Calculated properties

DFT-r2SCAN predicts that the (100) surface plane of orthorhombic PdSi (8.4 Å thick film) has a work function Φ of 4.88 eV.

DFT-PBEsol gives a (111)-oriented film of Al₃Ag (t ≈ 9 Å, outermost Ag atoms replaced with Sn) a work function Φ of 4.24 eV.

DFT (LDA) predicts that the (0001) surface of omega-Zr (P6/mmm) (14.5 Å film) has a work function Φ of 3.71 eV. Measurements on Zr (P63/mmc) find a work function of 3.9 eV (thermionic emission).

DFT-PBE predicts that the (001) surface plane of NiCu (P4/nmm, #129) (21.1 Å thick film) has a work function Φ of 4.64 eV.

DFT-PBE gives the (10-10) surface of RuNi (R-3m) (6.0 Å film) a work function Φ of 4.77 eV.

MS2 predicts that the (010) surface plane of TaWGeSi₃ (Amm2, #38) (9.2 Å thick film) has a work function Φ of 4.32 eV.

DFT-PBEsol predicts that the (010) surface plane of TaWSi₄ (Cmmm, #65) (8.0 Å thick film) has a work function Φ of 4.30 eV.

DFT (LDA) predicts that the (0001) surface of hexagonal diamond Sn (P63/mmc) (11.4 Å film, hydrogen-capped) has a work function Φ of 4.53 eV.